DFT results

Sn3Ge3Si4 (Cm), neutral Ge-site vacancy (V_{Ge}) (next to 1 Ge and 3 Si), 30-atom cell, from the pure elements / r2SCAN meta-GGA (remark: doubtful: a label or description may not fit the structure that was computed) / E_form: 2.23 eV